Calculated properties

* α-Al2O3, scandium-for-aluminum substitution (Sc_Al), charge +1, spin 1/2, about C1 symmetry, nucleus: Al with 6 O at 1.84 to 1.97 Å, 1.92 Å from the atom with the most spin: r2SCAN on HSE06 geometries (remark: the sign means little, as η is near 1) quadrupole coupling eQVzz/h of ²⁷Al 2.16 MHz
* wurtzite AlN (P63mc), Sc on Al's site next to Ti on Al's site, charge -1, spin 1, about Cs symmetry, nucleus: Al with 4 N at 1.84 to 1.90 Å, 3.18 Å from the atom with the most spin, mean of 2 alike: PBEsol on HSE06 geometries quadrupole coupling eQVzz/h of ²⁷Al -3.33 MHz, net spin on the atom (in its Voronoi cell) 0.010 electrons